Simulation summary

Compound	Space group	System	Method	Result	measured
Tl3BF6	No. 113	-	r2SCAN	calculated Eg 3.61 eV	-
MgCs3Br5	No. 140	gap: HSE06, wavelength: 589, thickness: 500	r²SCAN+rVV10 with independent particles and HSE06's gap	ε∞ (IPA) 2.86	-
magnesium selenide	No. 136	-	r²SCAN+rVV10	mass density 3.16 g/cm3; atomization energy per atom 3.68 eV/atom	MgSe (phase not stated): cohesive energy 662 kJ/mol, or 3.43 eV per atom (heats of formation); MgSe (rock salt, Fm-3m): density 4.2 g/cm³
hafnium oxysulfide	No. 166	-	r2SCAN	net magnetic moment μ 0.00 Bohr magnetons per atom	-
Li4TeO5	I4/m	-	HSE06	calculated Eg 4.55 eV	-
NiCaO3	No. 2	-	r²SCAN+U	ΔHf -1.81 eV/atom	-
K2Mg2TeO6	P63/mcm	-	r²SCAN+rVV10	ΔHf -2.14 eV/atom	-
CoV2B6	No. 191	-	r2SCAN	net magnetic moment μ 0.00 Bohr magnetons per atom	-